Simulation summary

Formula & Space group & Case & Functional & Remark & Result \\
\hline
Ti₂AlC (titanium aluminum carbide) & P6₃/mmc & (112̄0) cleavage, MAX-phase structure, cut between atomic planes 1.53 Å apart, with Ti, Al and C outermost on both sides & DFT (r2SCAN) & not checked against measurements; r2SCAN probably overstates the clean faces' magnetism & rigid work of separation (both faces together, unrelaxed) 5.47 J/m²; peak traction (in rigid separation) 35.7 GPa; opening at the peak traction 0.6 Å; rigid work of separation per broken bond 1.03 eV \\
bcc W(110)/melt-quenched TiN/bcc W(110) junction with a TiN thickness of about 5 Å & - & lowest-E of 3 small models, layers in order from the bottom up, parallel close-packed rows & DFT (r2SCAN) & this method missed its lab check; a learned potential made the glass; the film has reacted with the leads & rigid work of separation (at the weakest rigid cut) 5.19 J/m²; relaxed work of separation (at the weakest rigid cut) 3.95 J/m²; rigid work of separation (between the lower W and the TiN) 6.52 J/m²; rigid work of separation (between the TiN and the upper W) 5.89 J/m² \\